Computed values

gas-phase dissociation HfCp(OMe)3 → HfCp(OMe)2 + OCH3 by PBE0-D3(BJ)//ωB97X-D3(BJ) (remark: not checked against measurements) -> BDE at 0 K 4.64 eV
surface decomposition of SiClF* to SiCl* + F* on the Si termination of tetragonal-phase MoSi$_2$(112) by harmonic transition-state theory on optB88-vdW//rev-vdW-DF2 (remark: the same calculation in rev-vdW-DF2 missed its lab check on barriers; the saddle has no imaginary mode on a rigid slab; the surface itself rearranges) -> base-10 logarithm of the forward reaction rate constant in s⁻¹ at 200 °C 4.4, base-10 logarithm of the forward reaction rate constant in s⁻¹ at 300 °C 5.8, base-10 logarithm of the forward reaction rate constant in s⁻¹ at 400 °C 6.8
tetragonal tungsten silicide (I4/mmm), interstitial magnesium diffusion by optB86b-vdW on r2SCAN geometries (remark: not checked against measurements; may not be converged with the cell's size) -> solution energy at the highest saddle point, relative to bulk Mg 8.80 eV
homogeneous gas-phase protolytic reaction between SiCl(CH$_3$)$_3$ and HCOOH producing SiCl(CH$_3$)$_2$(OCHO) and CH$_4$ by ωB97M-V//ωB97X-D3(BJ) -> enthalpy of reaction at 298 K -98.3 kJ mol⁻¹, reaction Gibbs free energy (T = 100 °C, p = 1 bar) -89.9 kJ mol⁻¹, reaction Gibbs free energy (T = 200 °C, p = 1 bar) -87.2 kJ mol⁻¹, reaction Gibbs free energy (T = 300 °C, p = 1 bar) -84.4 kJ mol⁻¹, reaction Gibbs free energy (T = 400 °C, p = 1 bar) -81.6 kJ mol⁻¹
gaseous SnCl3(OMe), name: trichloro(methoxo)tin by B2GP-PLYP-D3(BJ)//ωB97X-D3(BJ) (remark: not checked against measurements) -> ionisation energy (vertical) 10.96 eV, adiabatic ionisation potential (AIP) 10.06 eV, vertical electron affinity 0.96 eV, adiabatic electron affinity E$_{ea}$ 2.23 eV, anion VDE 3.43 eV
amorphous In-Ga-Zn-O (In:Ga:Zn = 3:1:2), O atom (bonded to 1 In, 1 Ga and 1 Zn; 3.35 Å from the defect) at interstitial H (charge -1; as a hydroxyl; nearest metals Ga at 2.4 Å, In at 2.6 Å, In at 2.7 Å, Zn at 3.3 Å and In at 3.6 Å) by LAK on r2SCAN geometries (remark: such values missed their lab check; a learned potential made the glass; it may ionize in a larger cell; metals trap two of the electrons, and in HSE06 such forms are almost never as stable as charge +1) -> C_Q(¹⁷O) 4.66 MHz
IrH(CO)$_4$(g) + 9/2 O$_3$(g) → Ir(s) + 4 CO$_2$(g) + 9/2 O$_2$(g) + 1/2 H$_2$O(g) by r2SCAN+rVV10//rev-vdW-DF2 (remark: this method missed its lab check, putting depositions too far uphill) -> electronic energy of reaction -19.49 eV, reaction Gibbs energy at 200 °C with all gaseous species at partial pressures of 1 bar -21.27 eV, reaction Gibbs energy at 300 °C with all gaseous species at partial pressures of 1 bar -21.68 eV, reaction Gibbs energy at 400 °C with all gaseous species at partial pressures of 1 bar -22.08 eV
amorphous SiO2 with 4.1 OH per nm², reaction O-[C4H12NSi]* + Zr(NMe2)4 → O-Zr(NMe2)3* + [C4H12NSi]NMe2 (Zr(NMe2)4 = tetrakis(dimethylamido)zirconium) at a full inhibitor layer of bis(dimethylamino)dimethylsilane (bound by SiMe2(NMe2)2 + H* → SiC4H12N* + C2H7N; 2.1 per nm²), less one molecule per cell,, 1.45 nm² cell, gas at 10 Pa by transition-state theory on r2SCAN+rVV10 (remark: not checked against measurements; one patch of a glass that a learned potential made; the reference layer relaxed to a lower form; the slab has a lower form; with estimated vibrations) -> log₁₀ of the net reaction rate per surface site (s⁻¹) at 150 °C, side reactions ignored -12.8, log₁₀ of the net reaction rate per surface site (s⁻¹) at 250 °C, side reactions ignored -11.4, log₁₀ of the net reaction rate per surface site (s⁻¹) at 350 °C, side reactions ignored -10.4
surface reaction SiH$_4$* + Cl* → SiH$_3$* + HCl* on the Si-terminated (111) surface of C54 TiSi$_2$ by harmonic transition-state theory on optB88-vdW//rev-vdW-DF2 (remark: the same calculation in rev-vdW-DF2 missed its lab check on barriers; a pose with a barely broken bond is lower) -> base-10 logarithm of the per-site forward rate constant in s⁻¹ at 200 °C and unit coverages 0.6, base-10 logarithm of the per-site forward rate constant in s⁻¹ at 300 °C and unit coverages 2.3, base-10 logarithm of the per-site forward rate constant in s⁻¹ at 400 °C and unit coverages 3.5
polar orthorhombic hafnium(IV) oxide (Pca2$_1$), nitrogen substitutional on oxygen ($\mathrm{N_{O}}$), site 4a, first shell 3 × Hf and 1 × O at 2.21 Å on average, μ$_i$ = μ$_i$(elemental) by hybrid DFT (HSE06) (remark: not checked against measurements) -> formation energy (charge 0, Fermi level at VBM) 5.36 eV, formation energy (charge -1, Fermi level at VBM) 7.69 eV
heterostructure of monolayer MoS$_2$ on polar monolayer CuInP$_2$Se$_6$, (2×2)/(1×1) supercell, lattice mismatch taken up by the polar layer, its dipole and Cu side facing MoS$_2$ by r2SCAN+rVV10 (remark: not checked against measurements) -> interlayer binding energy 17.97 meV Å⁻², van der Waals gap (distance between facing atomic planes) 3.350 Å, electrostatic potential difference (top vacuum minus bottom vacuum) 0.287 V, charge transfer in electrons from the polar layer to MoS$_2$ 3.41 ×10¹² cm⁻²
Al/Co-terminated CoAl(110) with one Al atom 2.1 Å below the surface replaced by P by rev-vdW-DF2 (remark: this method missed its lab check on pure metals) -> substitution energy of P for Al (P referenced to gas-phase PH$_3$ minus 3/2 H$_2$, Al to solid Al) -0.37 eV, E$_{segr}$ from a like site at 4.1 Å depth to this site (negative if exothermic) -0.53 eV